First-principles data

| Crystal | Symmetry | Theory | States at the Fermi level [per eV per atom] |
|---|---|---|---|
| Ca2ScZn3 | Cmmm | r2SCAN meta-GGA | 0.57 |
| La₆Sn₂SbTe₃ | No. 12 | r2SCAN+rVV10 | 0.24 |
| ZnIn₅ | No. 12 | r2SCAN meta-GGA | 0.42 |
| ErCo₅P₃ | No. 62 | r2SCAN meta-GGA | 0.38 |
| Gd₂PCl₂ | No. 164 | r2SCAN+rVV10 | 0.31 |
| V₂PdC | No. 166 | r2SCAN meta-GGA | 0.68 |
| Pt₃Ge | No. 74 | r2SCAN meta-GGA | 0.19 |
| LaMg9Al3 | C2/m | r2SCAN meta-GGA | 0.36 |
| CuNi₃Se₈ | No. 12 | r2SCAN meta-GGA | 0.43 |
| Au₈GaAl₂ | No. 12 | r2SCAN meta-GGA | 0.21 |
| V₅Cr₅Ge₆ | No. 8 | r2SCAN meta-GGA | 0.51 |
| YNiIr₂B₂ | No. 65 | r2SCAN meta-GGA | 0.30 |
| Sr2Pt4In3Bi | P-4m2 | r2SCAN meta-GGA | 0.38 |
| BaPd₃P₂ | No. 12 | r2SCAN meta-GGA | 0.42 |
| MoPd₆Au | No. 123 | r2SCAN meta-GGA | 0.48 |
| HfPt₂Zn | No. 139 | r2SCAN meta-GGA | 0.087 |
| ScZr₆Co₂ | No. 71 | r2SCAN meta-GGA | 1.20 |
| Ca₃Ni₆PtC₂ | No. 166 | r2SCAN meta-GGA | 0.28 |
| Fe₂CoRh₆ | No. 69 | r2SCAN meta-GGA | 1.16 |
| Ba₃Pd₄Bi₂ | No. 12 | r2SCAN+rVV10 | 0.21 |
| Ce₆Mg₂₃As | No. 225 | r2SCAN meta-GGA | 0.65 |
| MgPd4Sb | C2/m | r2SCAN meta-GGA | 0.43 |
| Ba₈Sn₂Bi | No. 12 | r2SCAN meta-GGA | 0.30 |
| MgPd9Al2 | P4/mmm | r2SCAN meta-GGA | 0.83 |